DFT results

Task: estimate the LAK on r²SCAN geometries result for an O atom (bonded to 1 In and 2 Ga; 1.83 Å from the defect) at an O vacancy (charge +2; the missing O was bonded to 2 In and 1 Ga; nearest metals Ga at 1.7 Å, In at 2.5 Å, In at 2.7 Å, Zn at 3.1 Å and In at 3.4 Å) in amorphous InGaZnO$_{4}$ with a low mass density of 4.75 g cm⁻³ (remark: such values missed their lab check; a learned potential made the glass).
Answer: ¹⁷O C_Q 5.34 MHz

Task: estimate the RPBE at r²SCAN's lattice result for the palladium–hydrogen complex (Pd$_\text{Si}$–H$_\text{i}$) in Si (charge state -1, C1 symmetry, close to Cs) (remark: the structure may be metastable in r2SCAN; the ground state's spin is unsure).
Answer: H–Pd bond length at the defect (64-site supercell, single k-point) 1.632 angstrom

Task: estimate the ωB97M-V//ωB97X-D3(BJ) result for the gas-phase dissociative ionization e⁻ + SiH3(OiPr) → SiH3 + OiPr⁺ (rearranged) + 2 e⁻ (remark: not checked against measurements).
Answer: 0 K thermochemical threshold energy 10.32 eV

Task: estimate the harmonic transition-state theory on rev-vdW-DF2 result for the reaction MoI2* + H* → MoI* + HI* on Si-terminated tetragonal MoSi2(112) (remark: this method missed its lab check on barriers; the saddle has no imaginary mode on a rigid slab).
Answer: common logarithm of the rate constant of the forward reaction in s⁻¹ per site, at 200 °C and unit coverages -6.7, common logarithm of the rate constant of the forward reaction in s⁻¹ per site, at 300 °C and unit coverages -3.3, common logarithm of the rate constant of the forward reaction in s⁻¹ per site, at 400 °C and unit coverages -0.8 and log10(k$_{rev}$/s⁻¹) at 300 °C, per site at unit coverages 12.5

Q: What does HSE06 on r²SCAN geometries give for an In atom (neighbours O at 2.01, 2.04, 2.06 and 2.10 Å; nearest metal Zn at 2.88 Å; 4.49 Å from the defect) at an O vacancy (charge +1; the missing O was bonded to 2 Ga and 1 Zn; nearest metals Ga at 1.7 Å, Zn at 2.9 Å, Ga at 3.0 Å, Ga at 3.1 Å and Ga at 3.3 Å) in a-In–Ga–Zn–O with cation ratio In:Ga:Zn = 1:3:2 (remark: a learned potential made the glass; this form is never the stable one in HSE06)?
A: The site-projected s spin magnetisation (PAW sphere) is 0.008 electrons, the p spin population ρ$_{p}$ inside the atom's PAW sphere is 0.004 electrons and the on-site d spin population (PAW sphere) is 0.000 electrons.

Task: estimate the rev-vdW-DF2 result for SiMe3(OMe) adsorbed on bare Mo(110) (intact molecule, surface coverage 0.89 nm^-2).
Answer: shortest O-Mo bond length between adsorbate and surface 2.34 angstrom

Task: estimate the rev-vdW-DF2//r²SCAN+rVV10 result for the reaction [C4H9S]* + TiCl4 → Cl* + [C4H9S]TiCl3* at a full inhibitor layer of butanethiol (bound by BuSH → C4H9S* + ½ H2; 5.6 per nm²) on pristine (100) surface of TiN (1.78 nm² of surface per supercell) (remark: not checked against measurements; in the adsorbed product the ligand only bridges to the surface; other bonds change too; the reference layer relaxed to a lower form).
Answer: ΔE$_{rxn}$ (separated reactants → adsorbed products) 1.70 eV

Q: What does r²SCAN + T-matrix and Boltzmann transport give for F on O's site in monoclinic HfO2 (P21/c) (threefold O site, charge -1, no free-carrier scattering, 1e20 defects/cm³) (remark: this method missed its lab check on dopants that give free carriers; the change in the bonds probably reaches beyond the atoms calculated; the host's anharmonic force constants fit less well than usual; sensitive to a small gap between the defect's levels)?
A: The mean phonon-defect scattering rate at 1.5 THz (mass perturbation only) is 0.00035 ns⁻¹, the mean phonon-defect scattering rate at 2 THz (mass perturbation only) is 0.0011 ns⁻¹, the mean phonon-defect scattering rate at 3 THz (mass perturbation only) is 0.0061 ns⁻¹, the mean phonon-defect scattering rate at 4 THz (mass perturbation only) is 0.045 ns⁻¹, the mean phonon-defect scattering rate at 6 THz (mass perturbation only) is 0.78 ns⁻¹ and the mean phonon-defect scattering rate at 8 THz (mass perturbation only) is 9.3 ns⁻¹.

Task: estimate the r²SCAN result for Cu on the Sc site at the Σ5 (310)[001] symmetric tilt grain boundary of L1_2 Al$_{3}$Sc (1.89 solutes per nm² of boundary).
Answer: min. Cu-Al interatomic distance, d$_{min}$ 2.44 angstrom, min. Cu-Sc interatomic distance, d$_{min}$ 2.89 angstrom and grain boundary expansion relative to the clean boundary, measured along the boundary normal 0.00 angstrom

Task: estimate the r²SCAN+rVV10 result for a short-circuited VN(111)/Hf$_{0.5}$Zr$_{0.5}$O$_{2}$(001)/VN(111) capacitor with a polar Pca2_1 film and V-terminated electrodes (8 cation planes thick, ordered alloy, rock-salt VN strained to fit the film, abrupt single-domain model, polarization counted from cubic fluorite, at the interface that the polarization points toward) (remark: not checked against measurements).
Answer: distance along the interface normal from the film's last cations to the 1st electrode layer 2.49 angstrom, electrode rumpling (first atomic layer) 0.28 angstrom, areal charge density σ of the nearer electrode half from Bader analysis 1.63 e/nm², average Bader charge of the film's outermost O atoms -1.33 e and signed distance from the film's outermost cation plane to its outermost oxygen atom (outward positive) 0.97 angstrom

Task: estimate the HSE06 + Boltzmann transport with a constant mean free path result for cubic PdAsSe (P2$_{1}$3, #198) (at the r2SCAN equilibrium geometry) (remark: the same calculation in r2SCAN missed its lab check; the mean Hall coefficient's sign depends on the scattering that is assumed).
Answer: low-field ordinary Hall constant at 295 K (positive if hole-like) 3.58 ×10⁻¹⁰ m³/C

Q: What does r²SCAN+rVV10 give for Pt(MeCp)Me3 adsorbed on Si0.5Ge0.5(100)-(2×1), with one Cl on each dimer atom (intact molecule, surface coverage 0.82 nm^-2) (remark: not checked against measurements; one random arrangement of the alloy)?
A: The ΔE$_{ads}$ (negative means binding) is -0.52 eV.